Computed values

compound, system, method, remark, result
decomposition of adsorbed AlH2(hfac) to adsorbed AlH2 and adsorbed hfac on Ru(0001), hfac: hexafluoroacetylacetonate, harmonic transition-state theory on RPBE//rev-vdW-DF2, -, "log10 of the forward rate constant in s⁻¹ (200 °C) 1.0; log10 of the forward rate constant in s⁻¹ (300 °C) 3.1; log10 of the forward rate constant in s⁻¹ (400 °C) 4.6; log10 of the backward rate constant in s⁻¹ (300 °C, per site at unit coverages) 9.6; log10 of the reaction probability per collision from the gas (300 °C) -4.6"
reaction MoO2Cl2* + Si* → MoO2Cl* + SiCl* on Mo(110) precovered with 10.7 Si per nm², cell cross-section 1.12 nm^2, harmonic transition-state theory on rev-vdW-DF2, "this method missed its lab check on clean surfaces' barriers; an adsorbed state may be short-lived; the surface itself rearranges; may be too fast, as any rise to the separated fragments isn't counted", "log10 of the forward rate constant in s⁻¹ (200 °C, per site at unit coverages) 3.7; log10 of the forward rate constant in s⁻¹ (300 °C, per site at unit coverages) 5.3; log10 of the forward rate constant in s⁻¹ (400 °C, per site at unit coverages) 6.4"
cyclo[CH(CH2CH3)CH2CH2CH2CH2](ads) → cyclo[C(CH2CH3)CH2CH2CH2CH2](ads) + H(ads) over Si-terminated CoSi2 (111), -, harmonic transition-state theory on r²SCAN+rVV10//rev-vdW-DF2, the same calculation in rev-vdW-DF2 missed its lab check on barriers, "log10 of the forward rate constant in s⁻¹ (200 °C) 2.0; log10 of the forward rate constant in s⁻¹ (300 °C) 3.8; log10 of the forward rate constant in s⁻¹ (400 °C) 5.1; log10 of the backward rate constant in s⁻¹ (300 °C, per site at unit coverages) 3.0; log10 of the reaction probability per collision from the gas (300 °C) -8.5"
splitting of surface-bound HCl into chlorine and hydrogen adatoms on the (111) face of rhodium precovered with 6.0 nitrogen atoms per square nanometer, cell cross-section 1.01 nm^2, harmonic transition-state theory on r²SCAN+rVV10//rev-vdW-DF2, the same calculation in rev-vdW-DF2 missed its lab check on clean surfaces' barriers; the layer has a lower arrangement that the search missed; the layer rearranges into a lower form than its reference; the slab's lower magnetic state isn't used, log10 of the forward rate constant in s⁻¹ (200 °C) 13.0; log10 of the forward rate constant in s⁻¹ (300 °C) 13.0; log10 of the forward rate constant in s⁻¹ (400 °C) 13.0